Computed values

At the r²SCAN level, Th4Ge3N2 in C2/m shows a ρ_calc of 8.99 g/cm³, an E_compound − E_competing phases of 41 meV per atom, a cohesive energy per atom of 6.24 eV per atom and a DOS(EF) of 0.12 per eV per atom.
At the r²SCAN level, hexagonal intermetallic Lu5Ga3 in P63/mcm, hexagonal shows a ρ_calc of 9.44 g/cm³, an E_compound − E_competing phases of 22 meV per atom, a cohesive energy per atom of 4.32 eV per atom and a DOS(EF) of 1.10 per eV per atom.
According to r2SCAN+rVV10, orthorhombic intermetallic LaCu4Zn2 in Pnma, orthorhombic has a ρ_calc of 8.11 g/cm³, an E_compound − E_competing phases of 15 meV per atom, a cohesive energy per atom of 3.65 eV per atom and a DOS(EF) of 0.49 per eV per atom.
At the r²SCAN level, cubic zirconium dialuminide in Fd-3m, cubic shows a ρ_calc of 4.58 g/cm³, an E_compound − E_competing phases of -53 meV per atom, a cohesive energy per atom of 4.90 eV per atom and a DOS(EF) of 0.21 per eV per atom. In experiments on ZrAl2 (P63/mmc), the density is 4.561 g/cm³ (X-ray density).
At the r2SCAN+rVV10 level, tetragonal yttrium silver telluride (YAgTe2) in P-421m, tetragonal shows a ρ_calc of 6.40 g/cm³, an E_compound − E_competing phases of 2 meV per atom and a cohesive energy per atom of 4.21 eV per atom. Experiment gives it a density of 6.45 g/cm³ (tetragonal, AgGdTe2 type, X-ray).
At the r²SCAN level, Li2O in Pnma shows a ρ_calc of 2.19 g/cm³, an E_compound − E_competing phases of 89 meV per atom and a cohesive energy per atom of 3.89 eV per atom. Experimentally, Li2O (CaF2 type, Fm-3m) has a density of 2.013 g/cm³. Experimentally, Li2O (Fm-3m) has a cohesive energy of 275.99 kcal/mol (single crystal, 0 K).
According to HSEsol, monoclinic Cu8Ge4Mg4SbTe15 in Cm, monoclinic has a ρ_calc of 5.50 g/cm³ and an E_compound − E_competing phases of 42 meV per atom.
According to r²SCAN, orthorhombic intermetallic MnPt5 in Cmmm, orthorhombic has a ρ_calc of 18.89 g/cm³, an E_compound − E_competing phases of -4 meV per atom, a cohesive energy per atom of 5.63 eV per atom and a DOS(EF) of 0.77 per eV per atom.
According to r2SCAN+rVV10, monoclinic Ag8Ge4Hg3PdS8Te8 in C2, monoclinic has a ρ_calc of 6.24 g/cm³, an E_compound − E_competing phases of 84 meV per atom and a cohesive energy per atom of 3.06 eV per atom.
According to r2SCAN+U, triclinic strontium nickel titanium oxide (Sr23Ni24TiO72) in P1, triclinic has a ρ_calc of 5.29 g/cm³ and an E_compound − E_competing phases of 37 meV per atom.
At the r2SCANh level, tetragonal platinum beryllium tin arsenide (PtBe7Sn8As16) in I-4, tetragonal shows a ρ_calc of 5.57 g/cm³ and an E_compound − E_competing phases of 67 meV per atom.
According to r²SCAN, KTl(CN)4 in I41/a has a ρ_calc of 2.78 g/cm³, an E_compound − E_competing phases of 496 meV per atom and a cohesive energy per atom of 4.91 eV per atom.
According to r²SCAN, cubic titanium niobium carbide (Ti7NbC8) in Fm-3m, cubic has a ρ_calc of 5.29 g/cm³, an E_compound − E_competing phases of -1 meV per atom, a cohesive energy per atom of 7.22 eV per atom and a DOS(EF) of 0.17 per eV per atom.
According to r²SCAN, perovskite thulium nickelate in Pnma, orthorhombic has a ρ_calc of 8.99 g/cm³ and an E_compound − E_competing phases of -42 meV per atom.
At the r2SCAN+U level, cubic magnesium iron oxide (Mg3FeO4) in Pm-3m, cubic shows a ρ_calc of 4.18 g/cm³ and an E_compound − E_competing phases of 19 meV per atom.
According to r2SCAN+rVV10, tetragonal intermetallic Ti3PdZn2 in P4/mmm, tetragonal has a ρ_calc of 6.91 g/cm³, an E_compound − E_competing phases of 34 meV per atom, a cohesive energy per atom of 4.10 eV per atom and a DOS(EF) of 0.69 per eV per atom.